Computed values

Mg replacing Si adjacent to vanadium replacing Si in 4H-CSi (4H polytype, charge -1, Cs symmetry, local vibrational mode: the 2nd highest of 5, mostly of atoms other than the defect's Mg, in a phonon gap) was studied in DFT (r2SCAN) (remark: its lab check passed, but had no case like this; the structure may be metastable in r2SCAN), where its harmonic isotopic frequency shift on replacing ²⁴Mg with ²⁶Mg at the defect's Mg site equals -0.6 cm-1.
Within DFT (r2SCAN), a S_O-V_Zn pair in OZn (charge -2, Cs symmetry, local vibrational mode: the 4th highest of 4 found about its light atoms, in a phonon gap) (remark: its lab check passed, but had no case like this) is found to have a harmonic frequency shift Δω for ³⁴S relative to ³²S at the defect's sulfur site of -2.3 cm-1.
Within DFT (r2SCAN), a Li_Ga-Mg_Ga pair in GaN (charge -1, C1 but nearly Cs symmetry, local vibrational mode: the highest of 5, mostly of atoms other than the defect's Li, in a phonon gap) (remark: its lab check passed, but had no case like this; a nearby empty level may soften the modes too much) is found to have a harmonic frequency shift on replacing the defect's ⁷Li with ⁶Li of 2.6 cm-1.